Compound, Space group, System, Theory, Result, experimental value
rhombohedral Y(NO₃)₃, #146, -, r²SCAN, density ρ 1.90 g/cm^3; E_hull (compound itself excluded from the hull) 18 meV/atom; cohesive energy 4.40 eV per atom, -
trigonal FeCoAl, #156, -, r²SCAN, density ρ 6.75 g/cm^3; E_hull (compound itself excluded from the hull) 81 meV/atom; cohesive energy 4.62 eV per atom; density of states at the Fermi level 0.58 per eV per atom, -
Co3Se4, C2/m, -, rev-vdW-DF2, density ρ 7.35 g/cm^3; E_hull (compound itself excluded from the hull) 14 meV/atom; density of states at the Fermi level 0.77 per eV per atom, "Co3Se4 (bornhardtite, Fd-3m): density = 6.17 g/cm³"
scheelite-type CaZnF₄, -, -, r²SCAN, density ρ 3.97 g/cm^3; E_hull (compound itself excluded from the hull) 13 meV/atom; cohesive energy 4.58 eV per atom, -
triclinic CdSnGeAsP, #1, -, r2SCAN+rVV10, density ρ 5.72 g/cm^3; E_hull (compound itself excluded from the hull) 82 meV/atom; cohesive energy 3.15 eV per atom, -
rock-salt GaP, Fm-3m, -, r²SCAN, density ρ 4.99 g/cm^3; E_hull (compound itself excluded from the hull) 496 meV/atom; cohesive energy 3.14 eV per atom; density of states at the Fermi level 0.53 per eV per atom, "GaP (cubic, F-43m): density = 4.1 g/cm³ (293 K); GaP (zincblende, F-43m): cohesive energy = 3.65 eV per atom"
tetragonal Ta₂Ga₅, #127, -, r²SCAN, density ρ 9.96 g/cm^3; E_hull (compound itself excluded from the hull) 8 meV/atom; cohesive energy 4.50 eV per atom; density of states at the Fermi level 0.33 per eV per atom, -
Zr5Sn3, P63/mcm, -, GGA-PBEsol, density ρ 7.63 g/cm^3; E_hull (compound itself excluded from the hull) -23 meV/atom; density of states at the Fermi level 0.51 per eV per atom, -
monoclinic Sn₃Se₄, #12, -, r2SCAN+rVV10, density ρ 5.91 g/cm^3; E_hull (compound itself excluded from the hull) 46 meV/atom; cohesive energy 3.45 eV per atom; density of states at the Fermi level 0.35 per eV per atom, -
SrGa2Se4, Cccm, -, r²SCAN, density ρ 4.73 g/cm^3; E_hull (compound itself excluded from the hull) 6 meV/atom; cohesive energy 3.75 eV per atom, -
tetragonal Fe₅Pt₄, #139, -, r²SCAN, density ρ 14.18 g/cm^3; E_hull (compound itself excluded from the hull) 61 meV/atom; cohesive energy 5.37 eV per atom; density of states at the Fermi level 0.59 per eV per atom, -
NdTh5, P4/mmm, -, r²SCAN, density ρ 11.10 g/cm^3; E_hull (compound itself excluded from the hull) 20 meV/atom; density of states at the Fermi level 1.11 per eV per atom, -
trigonal MnSnTeO₆, #150, -, r2SCAN+U, density ρ 6.10 g/cm^3; E_hull (compound itself excluded from the hull) -8 meV/atom, -
tetragonal Cs₄InI₅, #75, -, r2SCAN+rVV10, density ρ 4.69 g/cm^3; E_hull (compound itself excluded from the hull) 18 meV/atom; cohesive energy 2.83 eV per atom, -
V2WMo, F-43m, -, r²SCAN, density ρ 10.95 g/cm^3; E_hull (compound itself excluded from the hull) 18 meV/atom; cohesive energy 5.83 eV per atom; density of states at the Fermi level 0.89 per eV per atom, -
orthorhombic BiInO₃, #33, -, r²SCAN, density ρ 8.73 g/cm^3; cohesive energy 4.18 eV per atom, -
orthorhombic VNiAs, #62, -, r²SCAN, density ρ 7.72 g/cm^3; E_hull (compound itself excluded from the hull) -22 meV/atom; cohesive energy 4.57 eV per atom; density of states at the Fermi level 0.41 per eV per atom, -
TaGa3, I4/mmm, -, r²SCAN, density ρ 10.41 g/cm^3; E_hull (compound itself excluded from the hull) 5 meV/atom; cohesive energy 4.32 eV per atom; density of states at the Fermi level 0.16 per eV per atom, -
rhombohedral Fe₄Ir, #166, -, r²SCAN, density ρ 11.03 g/cm^3; E_hull (compound itself excluded from the hull) 5 meV/atom; cohesive energy 5.29 eV per atom; density of states at the Fermi level 0.36 per eV per atom, -
monoclinic Na₄ZnO₃, #9, -, r2SCAN+U, density ρ 2.91 g/cm^3, -
CaSnF6, Fm-3m, -, r²SCAN, density ρ 3.03 g/cm^3; E_hull (compound itself excluded from the hull) -88 meV/atom; cohesive energy 4.65 eV per atom, -
BiF3, Pnma, -, r²SCAN, density ρ 7.94 g/cm^3; E_hull (compound itself excluded from the hull) -314 meV/atom; cohesive energy 3.84 eV per atom, "BiF3 (phase not stated): density = 8.3 g/cm³, cohesive energy = 3.47 eV per atom (heats of formation)"
rhombohedral Th₃N₄, #166, -, r²SCAN, density ρ 10.50 g/cm^3; E_hull (compound itself excluded from the hull) -234 meV/atom; cohesive energy 7.12 eV per atom, "density = 10.55 g/cm³ (hexagonal, X-ray)"
tetragonal Ca₅Ac₂, #139, -, r²SCAN, density ρ 3.52 g/cm^3; E_hull (compound itself excluded from the hull) 7 meV/atom; cohesive energy 2.49 eV per atom; density of states at the Fermi level 1.24 per eV per atom, -
orthorhombic HfPdAl, #38, -, r²SCAN, density ρ 10.25 g/cm^3; E_hull (compound itself excluded from the hull) 81 meV/atom; cohesive energy 5.37 eV per atom; density of states at the Fermi level 0.58 per eV per atom, -
rhombohedral Co₄GaGe₃, #146, -, r²SCAN, density ρ 8.87 g/cm^3; E_hull (compound itself excluded from the hull) 39 meV/atom; cohesive energy 4.26 eV per atom; density of states at the Fermi level 0.19 per eV per atom, -
orthorhombic Pd₉Si₂, #62, -, r²SCAN, density ρ 10.52 g/cm^3; E_hull (compound itself excluded from the hull) -9 meV/atom; cohesive energy 4.65 eV per atom; density of states at the Fermi level 0.42 per eV per atom, density = 10.65 g/cm³ (orthorhombic)
trigonal NaSrYH₆, #143, -, r²SCAN, density ρ 3.03 g/cm^3; E_hull (compound itself excluded from the hull) -1 meV/atom; cohesive energy 2.94 eV per atom, -
monoclinic CrTe₅, #10, -, r²SCAN, density ρ 6.33 g/cm^3; E_hull (compound itself excluded from the hull) 64 meV/atom; cohesive energy 2.60 eV per atom; density of states at the Fermi level 0.24 per eV per atom, -
α-GeSe, #62, ISPIN = 1, rev-vdW-DF2, density ρ 5.36 g/cm^3, "GeSe (orthorhombic, Pnma): density = 5.529 g/cm³"
orthorhombic Sc₂CuS, #63, -, r²SCAN, density ρ 4.34 g/cm^3; E_hull (compound itself excluded from the hull) -1 meV/atom; cohesive energy 4.91 eV per atom; density of states at the Fermi level 0.49 per eV per atom, -
YCoW2O8, P-1, -, r2SCAN+U, density ρ 7.64 g/cm^3; E_hull (compound itself excluded from the hull) 8 meV/atom, -